Relaxed structures from a DFT study of an ordered alloy with In on 1 of 8 Al sites in AlN (P63mc); wurtzite structure, neutral Al7InN8 cell of symmetry P3m1, in shear on (10-10) along [-12-10]

They can include metastable forms, forms that only their symmetry keeps from distorting, and reference structures, such as a clean host or a free molecule. Many lattices were held, and may come from another functional.

The crystal with its guest (Al7InN8), relaxed in r2SCAN with the lattice free:
{"group": "P3m1", "cell": {"a": 6.317, "c": 5.077}, "sites": [["Al", "1a", 0, 0, 0.5046], ["Al", "3d", 0.0072, 0.5036, 0.4997], ["Al", "3d", 0.1671, 0.3342, 0.0032], ["In", "1c", "2/3", "1/3", 0.0003], ["N", "1a", 0, 0, 0.1238], ["N", "1c", "2/3", "1/3", 0.5775], ["N", "3d", 0.0284, 0.5142, 0.1303], ["N", "3d", 0.166, 0.3321, 0.6261]]}
